First-principles data

formula  space group  functional  computed band-gap energy [eV]
La3Pt5Si  Imma  r2SCAN  0.00